Computed values

Formula  Symmetry  Case  Theory  Remark  Result
the gas-phase dissociative ionization e⁻ + Sc(OH)(OiPr)2 → Sc(OH)(OiPr) + OiPr⁺ (rearranged) + 2 e⁻  -  -  r2SCAN-D4//ωB97X-D3(BJ)  not checked against measurements  reaction threshold energy from thermochemistry at 0 K 10.47 eV
vacuum-separated Hf$_{0.5}$Zr$_{0.5}$O$_{2}$ (110) slab containing 8 cation layers and constructed from the monoclinic structure (space group P21/c)  -  alternating Hf and Zr planes, 3 HF adsorbed per 38 Å² cell on each surface  r2SCAN+rVV10  not checked against measurements; sensitive to the arrangement of H  abs(E$_{vac}$(top face) − E$_{vac}$(bottom face)) 0.12 eV; IP − IP_bare (each from the bulk valence band edge and averaged over both faces) 1.89 eV
amorphous oxide with a metal composition of In:Ga:Zn = 3:1:1  -  In atom (bonded to 5 O; 3.51 Å from the defect) at an O vacancy with one H 3.9 Å away (charge +1; as H on metal; the missing O was bonded to 1 In and 3 Zn; the metals nearest to the vacant site are Zn at 2.0 Å, Zn at 2.1 Å, Zn at 2.4 Å, In at 2.5 Å and In at 3.0 Å)  LAK on r2SCAN geometries  such values missed their lab check, which had only other elements; a learned potential made the glass; the sign means little, as η is near 1  C_Q(¹¹⁵In) 149 MHz
amorphous GaZnO_x (Ga/Zn = 1/1)  -  O atom (bonded to 1 Ga and 3 Zn; to 1 Ga and 2 Zn without the defect; 2.70 Å from the defect) at interstitial H (charge -1; as H on metal; nearest metals Zn at 1.6 Å, Zn at 1.8 Å, Ga at 2.9 Å, Zn at 3.2 Å and Zn at 3.3 Å)  LAK on r2SCAN geometries  such values missed their lab check; a learned potential made the glass; usually not the lowest form at this charge  nuclear quadrupole coupling constant C_Q of ¹⁷O 2.72 MHz
clean (0001) surface of ruthenium  -  band of the scissor of NH2 bonded to two Ru (one mode per cell) at the reacting site before the step NH2* → NH* + H* (earlier: NH2 is adsorbed alone), cell area 1.0 nm²  rev-vdW-DF2  such values missed their lab check in r2SCAN+rVV10  ω$_{harm}$ 1499 cm-1
TaN  P-6m2  free-standing 1.3 nm thick (0001) film, 9 atomic layers, both faces Ta-terminated, with 6.7 O atoms/nm² adsorbed in an ordered layer on the top face  RPBE on rescaled r2SCAN geometries  this method missed its lab check on elements' work functions  average work function of the top and bottom surfaces 5.02 eV
(0001)-oriented 4H-SiC in which every outermost silicon atom carries one hydrogen atom  -  etch step (*C)3Si• + Cl2(g) → (*C)3SiCl + Cl(g) (the dangling bond taking Cl from Cl2), 0.98 nm² surface cell  rev-vdW-DF2//r2SCAN+rVV10  not checked against measurements; on the hexagonally stacked one of this polytype's two terraces  energy required to desorb the volatile reaction product 0.39 eV
first transition state in the aqueous cleavage of the Si-O bond of SiF-O at a bridgehead of the cage Si(OSiH2O)3SiH (a cluster model of SiO2) by F⁻  -  3 further explicit waters, etchant at 1 mol/L, associative path; at this point: Si-F forms  ωB97M-V/SMD//B3LYP-D4  -  Wiberg bond index (WBI) for the Si-O bond to the departing group 0.67; partial charge on the central Si from IAO population analysis 1.96 e; IAO charge q(O) of the leaving atom -1.02 e; Wiberg bond order of the Si–F bond being formed 0.16
Si(OH)$_{3}$–GeH$_{3}$ + H2O (aqueous Si–Ge cleavage assisted by NH$_{3}$, SiGe cluster model)  -  3 additional explicit water molecules, 1 M etchant, associative mechanism  LC-ωPBE-D3(BJ)/SMD//B3LYP-D4  this method missed its lab check  free energy of the product complex with respect to the isolated reactants at 25 °C -65.6 kJ/mol
a-SiO$_{2}$ terminated by OH at an areal density of 4.1 nm⁻²  -  band of the Si-O stretch of O bonded to Hf and Si (one mode per cell) at the reacting site before the step O-H* + O-HfCl3* → (O)2HfCl2* + HCl (earlier: HfCl4 binds at O-H and loses Cl as HCl), cell area 1.5 nm²  PBEsol  not checked against measurements; one small patch, and a learned potential made the glass; rough, from few k-points  I$_{IR}$ per cell (in-plane, x + y) 510 km/mol
wurtzite indium(III) nitride  -  zirconium dopant on an indium site (ZrIn), in the q = +1 charge state  PBEsol  -  interatomic separation r(Zr-N) for the 4 N atoms closest to Zr 2.08 Å
monoclinic HfO$_{2}$($\bar{1}$11) hydroxylated to 2.3 bridged and 2.3 terminal OH groups/nm²  -  C atom (bonded to O and 3 C; one of 4 alike) of intact adsorbed Hf(OtBu)4, adsorption density 0.57 nm⁻²  HSE06 ΔSCF on r2SCAN+rVV10 geometries  not checked against measurements  core-level C 1s binding-energy shift (relative to C bonded to O and 3 C in gaseous Hf(OtBu)4) -0.34 eV